Simulation summary

bare α-Al2O3(0001), ordered monolayer of the amine C8H19N (R-NH2 → RNH2*, R = octyl), 5.11 molecules per nm², 1 per cell by rev-vdW-DF2 => N_gauche in the tails 0 per cell, ⟨N_bonds⟩ (molecule–surface) 1 per molecule, N–Al adsorption bond length (N of the molecule, Al of the surface) 2.03 Å
pristine Mo(110), ordered monolayer of the alkyne C6H10 (R-C≡CH → RCC* + ½ H2, R = butyl), packing density 4.77 molecules/nm², 1 per supercell by rev-vdW-DF2 => N_gauche in the tails 0 per cell, ⟨N_bonds⟩ (molecule–surface) 6 per molecule, average length of the bonds between the molecule's carbon and surface molybdenum 2.22 Å
pristine Cu(100), ordered monolayer of the phosphonic acid C4H11O3P (R-PO(OH)2 → RPO3H* + ½ H2, R = butyl), packing density 5.26 molecules/nm², 2 per supercell by rev-vdW-DF2 (remark: a proton has passed between the heads, so the equation gives their average form) => N_gauche in the tails 0 per cell, ⟨N_bonds⟩ (molecule–surface) 2.5 per molecule, average length of the bonds between the molecule's oxygen and surface copper 2.03 Å
clean TiO2 anatase (101), ordered monolayer of the phosphonic acid C8H19O3P (R-PO(OH)2 → RPO3H* + H*, R = octyl, H* on a surface anion), packing density 3.45 molecules/nm², 2 per supercell by rev-vdW-DF2 => N_gauche in the tails 0 per cell, ⟨N_bonds⟩ (molecule–surface) 1.5 per molecule, average length of the bonds between the molecule's oxygen and surface titanium 2.00 Å
HfO2(001) (monoclinic, clean surface), ordered monolayer of the amine C4H11N (R-NH2 → RNH2*, R = butyl), packing density 3.79 molecules/nm², 1 per supercell by rev-vdW-DF2 => N_gauche in the tails 0 per cell, ⟨N_bonds⟩ (molecule–surface) 1 per molecule, N–Hf adsorption bond length (N of the molecule, Hf of the surface) 2.35 Å
pristine W(110), ordered monolayer of the carboxylic acid C13H26O2 (R-COOH → RCOO* + ½ H2, R = dodecyl), packing density 4.04 molecules/nm², 2 per supercell by rev-vdW-DF2 => N_gauche in the tails 0 per cell, ⟨N_bonds⟩ (molecule–surface) 2 per molecule, average length of the bonds between the molecule's oxygen and surface tungsten 2.10 Å
bare Cu2O(111), ordered monolayer of the thiol C8H18S (R-SH → RS* + H*, R = octyl, H* on a surface anion), 3.23 molecules per nm², 1 per cell by rev-vdW-DF2 (remark: a non-stoichiometric surface may be more stable; includes a rearrangement of the surface) => N_gauche in the tails 0 per cell, ⟨N_bonds⟩ (molecule–surface) 2 per molecule, average length of the bonds between the molecule's sulfur and surface copper 2.19 Å
pristine Co(0001), ordered monolayer of the amine C18H39N (R-NH2 → RNH2*, R = octadecyl), packing density 5.44 molecules/nm², 2 per supercell by rev-vdW-DF2 => N_gauche in the tails 0 per cell, ⟨N_bonds⟩ (molecule–surface) 1 per molecule, average length of the bonds between the molecule's nitrogen and surface cobalt 2.15 Å